Calculated properties

Calculations on a Ga atom (bonded to 4 O; to 5 O without the defect; 2.35 Å from the defect) at an O vacancy (charge +2; the missing O was bonded to 1 In and 2 Ga; nearest metals Ga at 2.1 Å, Ga at 2.3 Å, In at 3.2 Å, In at 3.4 Å and Ga at 3.5 Å) in amorphous multicomponent oxide with In, Ga and Zn cations in a mole ratio of 1:2:1 with HSE06 on r2SCAN geometries (remark: such values missed their lab check; a learned potential made the glass; the structure isn't a minimum in HSE06; includes a lasting rearrangement of the glass) yield a nuclear quadrupole coupling constant C_Q of ⁷¹Ga of 35.6 MHz.
With DFT (r2SCAN), we obtain for C on the O site (C_O) in bixbyite scandium oxide (remark: the spin is unsure) a number of unpaired electrons in the +6 charge state of 0.0.
Calculations on one impact of a neutral 50 eV Ar atom on pristine tungsten (110) surface (target at 0 K, bombarded at 30° to the normal, line of incidence 1.73 and 0.96 Å from two W atoms in the top surface plane, depth zero at the highest host atom, negative on the vacuum side) with r2SCAN molecular dynamics (remark: one trajectory, not a mean) yield a potential energy change at 0.8 fs of -0.03 eV, a potential energy change at 5 fs of -0.02 eV, a potential energy change at 9.2 fs of 0.10 eV, a potential energy change at 13.4 fs of 0.62 eV, a potential energy change at 17.6 fs of 1.91 eV and a potential energy change at 21.9 fs of 5.83 eV.
Calculations on the 4H polytype of SiC (P6₃mc) with thallium substituted for 2.78% of its carbon atoms (1.3×10²¹ dopants per cm³) (periodic neutral impurity centers of 3m symmetry, hexagonal site with a first shell of 4 Si, pristine r2SCAN lattice vectors, non-SOC calculation) with LAK on r2SCAN geometries (remark: not checked against measurements; another form is close in energy, and other methods may prefer it) yield an Ω_cell × rms hole–dopant matrix element Mkk′ for k and k′ 0.79 Å⁻¹ apart at 0.27 eV from the band edge of 81 eV Å³.
With PBEsol on HSE06 geometries, we obtain for the C–vacancy pair (C_Ge–V_Ge) in diamond-cubic germanium (at the measured lattice, charge -1, spin 1/2, about Cs symmetry, nucleus: Ge with 4 Ge at 2.45 to 2.46 Å, 5.81 Å from the atom with the most spin) (remark: sensitive to the k-mesh; the isotropic part lacks core polarization) an isotropic ⁷³Ge hyperfine constant of -3.59 MHz and a ⁷³Ge axial hyperfine parameter b (defined by A∥ = a + 2b) of -0.55 MHz.
With PBEsol on r2SCAN+rVV10 geometries, we obtain for a β-Ga2O3(100) slab in vacuum (6 cation layers, bulk space group C2/m) (indexed on a 12.2 × 3.0 × 5.8 Å cell, 2×1 cell, bare, doped with 1 Mg for Ga and 1 interstitial H per 35 Å² cell, dopants in the second cation layer) (remark: the same calculation in r2SCAN+rVV10 missed its lab check) an energy of segregation from the centre of the film (negative if favourable) of -0.030 eV per Mg.
With hybrid DFT (HSE06), we obtain for tetragonal P42/nmc Hf0.5Zr0.5O2 with Sr and W substituting 3.12% and 3.12% of the cations, respectively (0 GPa, Hf15Zr15SrWO64 quasirandom supercell, single configuration) (remark: not checked against measurements; the tetragonal cell is distorted, and is tetragonal only on average) a shortest axis of the pseudocubic unit cell of 5.086 Å, a length of the middle pseudocubic axis of 5.101 Å and a maximum pseudocubic lattice parameter of 5.221 Å.
With HISS, we obtain for V_Ga near the SiO2/Al0.25Ga0.75N interface on the polar faces of Al0.25Ga0.75N (in Al0.25Ga0.75N, 3.9 Å from interface 2 (Al0.25Ga0.75N (000-1), N face, against SiO2), 4 N neighbours) (remark: one site in one model; a metastable level in HSE06; a broken-symmetry spin state; the same calculation in HSE06 missed its lab check) a (+1/0) charge transition level above the VBM of Al0.25Ga0.75N of 1.46 eV.
With r2SCAN+rVV10, we obtain for the band of the wag of CH2 bonded to C and N (mixed with the umbrella of CH3 bonded to C; 5 modes per cell) at the reacting site after the step Si-H* + Hf(NEt2)4 → Si-Hf(NEt2)3* + HNEt2 on dimerized Si(100) slab (2×1 reconstruction, one terminal H per dimer atom) (lateral cell size 1.2 nm²) (remark: the product may have lower forms) an intensity-weighted band centre (harmonic) of 1371 1/cm and a vibrational wavenumber in the harmonic approximation with hydrogen exchanged for deuterium of 1120 1/cm.
Calculations on a Ga atom (with a share of the trapped electrons; neighbours O at 1.85, 1.86 and 1.95 Å; nearest metal Zn at 2.45 Å; 1.65 Å from the defect) at an O vacancy (charge 0; the missing O was bonded to 1 Ga and 2 Zn; nearest metals Zn at 1.6 Å, Zn at 1.6 Å, Ga at 1.6 Å, Zn at 3.2 Å and Zn at 3.4 Å) in amorphous ternary oxide containing gallium and zinc in a mole ratio of 1 to 5 with DFT (r2SCAN) (remark: not checked against measurements; a learned potential made the glass; with the core hole its sign may differ) yield a Ga 1s binding energy shift without final-state effects, relative to the Ga average in the defect-free film of 0.49 eV and an initial-state Ga 1s core-level binding energy shift relative to the same atom in the defect-free structure of 0.48 eV.
With RPBE//rev-vdW-DF2, we obtain for the reaction Co(CH2CHCH2)(CO)3* → Co(CH2CHCH2)(CO)2* + CO* on Si-terminated CoSi2(111) precovered with 6.1 CH2CHCH2 per nm² (1.49 nm² cell) (remark: the surface itself rearranges; a lower path may have been missed; the reactant is unbound in this method, so this means little) an activation energy from the adsorbed reactant of 0.74 eV.
Calculations on the F-43m InP host with hafnium incorporated at 3.12% of the indium lattice positions (6.1×10²⁰ cm⁻³) (periodic dopant array, charge state q = 0, cell fixed to the undoped r2SCAN+rVV10 lattice, no SOC) with DFT (r2SCAN) (remark: not checked against measurements; dopant states pin the Fermi level, so the carrier count is an estimate) yield a Hf share of the CB edge of 0.3 % and a minority-minus-majority spin splitting of the conduction band minimum (CBM) of 0.010 eV.